Simulation summary

HSE06 hybrid DFT gives Va_Sn^× in Sc2Zn2Sn (#127) (30-site supercell, all Δμ = 0 relative to the elemental phases) (remark: doubtful: it includes the strain energy of another functional's geometry) a formation energy of 2.53 eV.
r2SCAN meta-GGA gives the (101) surface of Ti5Se4 (I4/m) (12.9 Å film) a near-Fermi-level density of states (DOS, window half-width ≈ 0.2 eV) of 0.853 states/eV per atom.
DFT (PBEsol) predicts that the MgMnGe(100) surface (#129) (slab thickness = 5.7 Å) has a net magnetization of 0.82 Bohr magnetons per atom.
GAM gives SrPd2In (#194) a near-Fermi-level density of states (DOS, window half-width ≈ 0.2 eV) of 0.498 states/eV per atom.
DFT-LDA predicts that Ni5GeS2 (#139) has a near-Fermi-level density of states (DOS, window half-width ≈ 0.2 eV) of 0.624 states/eV per atom.
rev-vdW-DF2 predicts that the HfZr4N(110) surface (#2) (slab thickness = 11.1 Å) has a near-Fermi-level density of states (DOS, window half-width ≈ 0.2 eV) of 1.017 states/eV per atom.
HSE06 hybrid DFT predicts that the Cd2HgZn2Se5(11-20) surface (#160) (slab thickness = 4.2 Å) has a theoretical direct band gap of 2.704 eV.
WC predicts that the PtAu(001) surface (#129) (slab thickness = 8.1 Å) has an E_vac − E_F of 5.15 eV.
HSE06 hybrid DFT gives Sn substituting for Zn (8-fold site) in BaMg6Zn4 (P-6m2) (1 in 12) a near-Fermi-level density of states (DOS, window half-width ≈ 0.4 eV) of 0.331 states/eV per atom.
BEEF-vdW gives In substituting for Ga in Mg2Zn3Ga4 (Fmmm) (1 in 16) (remark: doubtful: it includes the strain energy of another functional's geometry) a substitution energy E_sub of 0.20 eV.
HSE06+D3(BJ) predicts that NbPtS2Se2 (#8) has a theoretical E_gap of 0.00 eV.
r2SCAN meta-GGA predicts that W_Ta^× in TaNb3W2C3 (#156) (36 atoms per supercell) has a near-Fermi-level density of states (DOS, window half-width ≈ 0.4 eV) of 0.369 states/eV per atom.
r²SCAN+SOC predicts that a neutral Zn vacancy (4-fold site) in Sr2Ag4Zn3In (P-4m2) (30-atom cell, from the pure elements) (remark: doubtful: it includes the strain energy of another functional's geometry) has a formation energy of 0.70 eV.
r2SCAN meta-GGA gives Va_Mg^× in Mg2PtPd (#65) (32-site supercell, all Δμ = 0 relative to the elemental phases) a formation energy of 2.53 eV.
HSE06 hybrid DFT gives the (10-11) surface of Co3Al4 (R-3m) (6.8 Å film) a net magnetization of 0.44 Bohr magnetons per atom.
optB88-vdW gives Rh substituting for Si in fluorite-type CoSi2 (Fm-3m) (1 in 16) a substitution energy E_sub of 0.29 eV.
DFT (PBEsol) gives the MgPb4S4Se(010) surface (#12) (slab thickness = 8.2 Å) an ionization energy of 4.69 eV.
MS-B86bl gives a free-standing 2D crystal of ZrSnTeS3 a near-Fermi-level density of states (DOS, window half-width ≈ 0.4 eV) of 0.176 states/eV per atom.
TASK gives CsRbSn4Br10 (#97) an average electron effective mass of 0.43 m_0.
r2SCAN meta-GGA predicts that In3Ga2P2As3 (Cm) has a harmonic average of the effective mass of holes over crystal directions of 0.114 m_0.
DFT (PBEsol) predicts that a thin film exposing the (010) face of BaIr2Sn2 (film thickness ~12 Å, plane indexed on the ordered lattice, Si replacing the outermost Sn atoms) has a near-Fermi-level density of states (DOS, window half-width ≈ 0.2 eV) of 0.449 states/eV per atom.
DD-PBE0 gives Cu_i^× in CaInAlF6 (#149) (27 atoms per supercell) a theoretical HOMO-LUMO gap of 2.855 eV, a total spin moment per cell of 1 Bohr magnetons and a largest on-site spin moment of 0.173 Bohr magnetons.
DFT-LDA predicts that chalcopyrite copper indium diselenide has a theoretical HOMO-LUMO gap of 0.000 eV.
HSE06 hybrid DFT predicts that Sn_Te^× (site 4 of 4) in SnGe3Te4 (#6) (32-site supercell, all Δμ = 0 relative to the elemental phases) (remark: doubtful: it includes the strain energy of another functional's geometry) has a formation energy of 1.54 eV.
DFT (PBEsol) predicts that WCr5 (C2/m) has a near-Fermi-level density of states (DOS, window half-width ≈ 0.2 eV) of 0.683 states/eV per atom, an isotropic shear modulus μ (Hill approximation) of 129.6 GPa, a Hill-averaged Young's modulus of 337.7 GPa, a VRH Poisson's ratio of 0.302, a longitudinal wave velocity of the polycrystalline aggregate of 6.684 km s⁻¹ and a transverse wave speed c_T in a polycrystalline solid of 3.558 km s⁻¹.
r2SCAN meta-GGA predicts that C substituting for B in Hf2Ru6B (Fm-3m) (1 in 4) has a substitution energy E_sub of 0.29 eV.
r²SCAN+SOC gives NbMoRuC (#187) a near-Fermi-level density of states (DOS, window half-width ≈ 0.4 eV) of 0.591 states/eV per atom.
r2SCAN meta-GGA gives P_O in La5Sn3O (#193) (1/4 substitution) a near-Fermi-level density of states (DOS, window half-width ≈ 0.4 eV) of 0.530 states/eV per atom.
DFT-LDA predicts that CaMg2AsP (#65) (remark: doubtful: the gap is so narrow that the bands may be inverted) has an average electron effective mass of 0.33 m_0.
DFT (PBEsol) predicts that the Co4PdNi(010) surface (#38) (slab thickness = 5.1 Å) has a net magnetization of 1.38 Bohr magnetons per atom.
WC gives Hf_Zr in ZrNbNO3 (#4) (1/4 substitution) (remark: doubtful: it includes the strain energy of another functional's geometry) a substitution energy E_sub of -0.28 eV.
DFT (PBEsol) gives P substituting for O (site 1 of 3) in Ga2Al3O8 (C2/m) (1 in 16) a substitution energy E_sub of 4.33 eV.